Compound	Space group	Case	Method	Remark	Result
B1 hafnium nitride(001) surface	-	6.8 Å film	r2SCAN	-	N(E) within ~0.2 eV of EF 0.312 states/eV per atom
La2CoNi(11-20) surface	R3m	4.0 Å film	PBEsol	doubtful: the cell's symmetry or starting geometry may have kept it from a lower structure	N(E) within ~0.2 eV of EF 1.242 states/eV per atom
SnSi2Ge3	P3m1	-	WC	doubtful	N(E) within ~0.2 eV of EF 0.042 states/eV per atom
Ni2In3	P-3m1	-	r2SCAN+SOC	-	N(E) within ~0.2 eV of EF 0.325 states/eV per atom
Ge5Si2C(11-20) surface	P3m1	5.7 Å film	PBEsol	doubtful	N(E) within ~0.2 eV of EF 0.196 states/eV per atom
FeNiB(110) surface	Fmmm	7.1 Å film	r2SCAN	-	N(E) within ~0.2 eV of EF 0.648 states/eV per atom; spin polarization around the Fermi energy -38.11 %; maximum atom-resolved spin moment 3.015 Bohr magnetons
NbNi3	Pmmn	-	LDA	-	N(E) within ~0.2 eV of EF 0.672 states/eV per atom
CoCuSn2(10-10) surface	P-3m1	13.8 Å film	r2SCAN	-	N(E) within ~0.2 eV of EF 0.651 states/eV per atom
NiCu2Al(11-20) surface	P3m1	5.3 Å film	PBE	-	N(E) within ~0.2 eV of EF 0.601 states/eV per atom
CoAg2Sn2	P-6m2	-	PBEsol	-	N(E) within ~0.2 eV of EF 0.414 states/eV per atom; Voigt–Reuss–Hill shear modulus 46.86 GPa; modulus of elasticity (Hill average) 123.3 GPa; elastic stiffness constant C11 174.0 GPa; elastic stiffness constant C12 86.47 GPa; elastic stiffness constant C13 70.75 GPa
RhAsI	P3m1	free-standing 2D crystal, 1 layer	PBE+D3(BJ)	-	N(E) within ~0.2 eV of EF 0.712 states/eV per atom
CoNi2Si6(100) surface	I4/mmm	5.7 Å film	PBEsol	-	N(E) within ~0.2 eV of EF 0.535 states/eV per atom
body-centered tetragonal indium(100) surface	-	7.7 Å film	LDA	doubtful	N(E) within ~0.2 eV of EF 0.366 states/eV per atom
tin(111) surface	Fm-3m	8.2 Å film	PBE	-	N(E) within ~0.2 eV of EF 0.584 states/eV per atom
PdAu2(001) surface	Cmcm	8.2 Å film	LDA	doubtful	N(E) within ~0.2 eV of EF 0.381 states/eV per atom
CsCl-type AuZn(110) surface	-	6.7 Å film	WC	-	N(E) within ~0.2 eV of EF 0.386 states/eV per atom
TiSnSe4	P2/m	free-standing 2D crystal, 2 layers	r2SCAN	-	N(E) within ~0.2 eV of EF 0.192 states/eV per atom
TaNbN(100) surface	P4/nmm	7.9 Å film	r2SCAN	-	N(E) within ~0.2 eV of EF 0.642 states/eV per atom
MnCo(11-20) surface	P-6m2	7.3 Å film	PBEsol	doubtful	N(E) within ~0.2 eV of EF 2.026 states/eV per atom
Mn2FeO6	Cmce	free-standing 2D crystal, 1 layer	PBE+D3(BJ)	not the ground state	N(E) within ~0.2 eV of EF 0.546 states/eV per atom; spin polarization around the Fermi energy -100 %; maximum atom-resolved spin moment 2.783 Bohr magnetons
TaWCO(11-20) surface	P3m1	9.1 Å film	PBE	-	N(E) within ~0.2 eV of EF 0.357 states/eV per atom
Ta2NbC3	Immm	(010) surface, 9.0 Å film	PBE	-	N(E) within ~0.2 eV of EF 0.293 states/eV per atom
Ti3SnS8	P-3m1	free-standing 2D crystal, 1 layer	LDA	doubtful	N(E) within ~0.2 eV of EF 0.100 states/eV per atom
Cu3Au-type PtNi3(111) surface	-	4.2 Å film	PBEsol	-	N(E) within ~0.2 eV of EF 1.747 states/eV per atom; spin polarization around the Fermi energy -77.93 %; maximum atom-resolved spin moment 0.753 Bohr magnetons
Zr3CN	-	thin film exposing the (0001) face, about 10 Å thick, with Si for the outermost C	PBEsol	-	N(E) within ~0.2 eV of EF 0.820 states/eV per atom
FeSb	P63/mmc	-	PBEsol	-	N(E) within ~0.2 eV of EF 1.019 states/eV per atom; average band velocity magnitude at EF 2.815 10⁵ m/s; spin polarization around the Fermi energy -46.74 %; maximum atom-resolved spin moment 1.441 Bohr magnetons
NbWMo(11-20) surface	P3m1	11.2 Å film	r2SCAN	-	N(E) within ~0.2 eV of EF 0.636 states/eV per atom
Nb2VCN2	I4/mmm	(001) surface, 20.0 Å film	PBE+rVV10L	-	N(E) within ~0.2 eV of EF 0.543 states/eV per atom
AuCu3Sn4	P-3m1	-	PBE	-	N(E) within ~0.2 eV of EF 0.350 states/eV per atom
TlInBi2(100) surface	Pmma	9.7 Å film	revPBE	doubtful	N(E) within ~0.2 eV of EF 0.396 states/eV per atom
HfTiSi2	-	(100) film, about 7 Å thick (on the ordered crystal's own axes), with Ta for the outermost Ti	PBEsol	-	N(E) within ~0.2 eV of EF 0.620 states/eV per atom
FeCo3(100) surface	P2/m	8.4 Å film	PBE	-	N(E) within ~0.2 eV of EF 1.083 states/eV per atom; spin polarization around the Fermi energy -67.18 %; maximum atom-resolved spin moment 2.791 Bohr magnetons